Computed values

Q: What does r2SCAN give for an interstitial F solute at the (131) twin grain boundary in C54-type TiSi2 (coverage of 2.74 solute atoms per nm², with c the longest axis and a the shortest)?
A: The minimum F–Si separation is 1.83 Å, the minimum F–Ti separation is 2.11 Å, the QTAIM (Bader) atomic charge of the F solute is -0.94 e and the grain boundary expansion relative to the clean boundary, measured along the boundary normal is 0.28 Å.

Q: What does r2SCAN give for a F_i center in Mo3Si (Pm-3n, cubic) (ground-state configuration, F adjacent to 1 Si and 3 Mo)?
A: The d_min(F-Si) is 1.76 Å, the d_min(F-Mo) is 2.10 Å and the d(F–nearest ideal Si site) is 1.34 Å.